Simulation summary

[PBEsol] SiSn in P3m1, #156, Al_{Si} (site 2 of 4), doped with 25% aluminum: length of lattice vector a = 4.172 Å, c-axis length = 14.45 Å, ⟨dNN⟩ (dopant site, 4-fold coordination) = 2.608 Å, change in average atomic volume = 2.054 %
[PBE] HfZrO4 in Pban, #50: CBM effective mass = 0.86 m₀